Computed values

With r2SCAN meta-GGA, we obtain for CdPbSe2 (#156) (at 2 GPa) a volume of 32.1 Å³ per atom.
With GGA-PBEsol, we obtain for ZnMnTe2 (Cm) (on the lattice of CdMnTe2) a net moment of 0.00 μB per atom.